DFT results

[r²SCAN+U, harmonic] Ba2FeO4 (I4/mmm): softest zone-centre optic mode frequency (r²SCAN+U, negative when imaginary) = 100 cm-1, highest Γ-point phonon frequency without LO-TO splitting (r2SCAN+U) = 464 cm-1, lowest vibrational frequency among modes that double the unit cell (r2SCAN with Hubbard U, negative for an unstable mode) = -445 cm-1, wavenumber of the largest imaginary mode at the r²SCAN+U level (written as negative, 0 if absent) = -445 cm-1, phonon ω_max (r2SCAN+U) = 543 cm-1